- amorphous InGaZnO4 of low density (4.75 g/cm³), In atom (bonded to 5 O; 3.96 Å from the defect) at an O vacancy holding one H (charge +1; as H on metal; the missing O was bonded to 1 In, 1 Ga and 1 Zn; nearest metals Zn at 1.8 Å, Ga at 2.2 Å, In at 2.2 Å, Ga at 3.2 Å and Zn at 3.7 Å): LAK on r2SCAN geometries (remark: such values missed their lab check, which had only other elements; a learned potential made the glass) quadrupole coupling constant C_Q of ¹¹⁵In 356 MHz